Simulation summary

Ge on Zn's site with added H near the interface of amorphous Al2O3 on amorphous InGaZn4O7 (2.3 Å into the amorphous InGaZn4O7 from interface 1) was studied in HISS (remark: one site in one model; the glass itself may hold the carrier; includes a wider rearrangement of the stack; its depth differs with its charge; the same calculation in HSE06 missed its lab check), where its trap energy E_T − E_V for the +3/+1 transition, with respect to the a-InGaZn₄O₇ valence band equals 2.73 eV.